{"compound": "Sr2CaMgO4", "space_group": "I-4m2", "method": "r²SCAN+D3(BJ)", "remark": "doubtful: the cell and its end members may not have kept one structure", "ΔE_mix vs. I41/amd SrCaO2 and I41/amd SrMgO2 [meV atom⁻¹]": 26.53}